{"formula": "NbIrSn", "sg": "F-43m", "case": "gap: HSE06, wavelength: 365, period: 100, width: 30, height: 150", "xc": "an index that was given by hand", "remark": "with an index that was given by hand", "wire-grid polarizer transmittance at 365 nm [%]": 58, "n (film, λ = 365 nm)": 4.02, "Im(ñ) of the film at 365 nm": 2.49}
{"formula": "TaMoN", "sg": "P4/nmm", "case": "gap: HSE06, wavelength: 365, period: 100, width: 30, height: 150", "xc": "an index that was given by hand", "remark": "with an index that was given by hand", "wire-grid polarizer transmittance at 365 nm [%]": 58, "n (film, λ = 365 nm)": 4.01, "Im(ñ) of the film at 365 nm": 2.44}
{"formula": "InGa2AlBi2Sb2", "sg": "R3m", "xc": "Meep, on r2SCAN", "wire-grid polarizer transmittance at 365 nm [%]": 58}
{"formula": "Sc3Hf6Ir6PdPt2Bi3Sb6", "sg": "Imm2", "xc": "Meep, on r2SCAN with the gap of HSE06", "wire-grid polarizer transmittance at 365 nm [%]": 58}